Simulation summary

formula; space group; functional; remark; density of states within about 0.2 eV of the Fermi level [states/eV per atom]
copper(I) aluminate; No. 160; PW91; doubtful; 0.288